Calculated properties

Crystal & Space group & Case & Theory & Remark & Result \\
\hline
rhombohedral Al$_{4}$C$_{6}$Hf$_{2}$Zr & R3m & substitutional silicon impurity at the carbon site ($\mathrm{Si_{C}}$) (site 2 of 6), 1 out of 24 & DFT-HSE06 & - & density of states within about 0.4 eV of the Fermi energy 0.105 states/eV per atom \\
AuTi & - & slab model of the (100) surface, approximately 14 Å thick, with Cu on the outermost Au sites & DFT-PBEsol & - & vacuum work function 4.14 eV \\
trigonal AgAl$_{4}$Cu$_{2}$Ir & P3m1 & neutral aluminum on the silver site ($\mathrm{Al_{Ag}}$), simulation box of 32 atoms & OFR2 & - & density of states within about 0.4 eV of the Fermi energy 0.244 states/eV per atom \\
orthorhombic Zn$_{3}$Zr$_{2}$ & Cmcm & (001) surface, d$_{slab}$ = 8.4 Å & r2SCAN+SOC & doubtful: it includes the strain energy of another functional's geometry & surface energy 1.76 J m-2 \\
Pb8Sn2Se5Te5 & P1 & - & HISS & - & calculated largest energy gap near the Fermi level 0.744 eV; calculated HOMO-LUMO energy gap ΔE$_{HL}$ 0.744 eV \\
CuAl2-type NiTa$_{2}$ & - & substitutional bismuth impurity at the tantalum site ($\mathrm{Bi_{Ta}}$), 1 out of 16 & HSEsol & - & density of states within about 0.4 eV of the Fermi energy 0.605 states/eV per atom \\
cubic MnNi$_{3}$Te$_{4}$ & P$\bar{4}$3m & - & MACE-MPA-0 (machine-learned potential) & not the ground state & incompressibility 32 GPa \\
Rh4NiZn & C2/m & (010) surface, 11.8 Å film & DFT-HSE06 & - & calculated band gap 0.00 eV \\
MgZr2Au3 & P4/mmm & (110) surface, 8.7 Å film & DFT-HSE06 & - & density of states within about 0.2 eV of the Fermi energy 0.687 states/eV per atom \\
BaAgBi & P4/nmm & (100) surface, 12.4 Å film & DFT-HSE06 & - & calculated direct band gap 0.286 eV \\
monoclinic HgPb$_{4}$Se$_{5}$ & C2/m & - & DFT-r2SCAN & - & average distance from Pb to its 6 nearest neighbors 3.076 angstrom \\
GaPt$_{3}$ & - & slab model of the (101) surface, approximately 9 Å thick, with Co on the outermost Pt sites & DFT-HSE06 & - & net magnetization 0.61 μB/atom \\